DFT results

Task: estimate the r2SCAN meta-GGA result for Cr₄AuGaC₂ (P6̄m2).
Answer: nearest neighbours (Cr–C) 2.00 Å, nearest neighbours (Cr–Ga) 2.70 Å and nearest neighbours (Cr–Au) 2.80 Å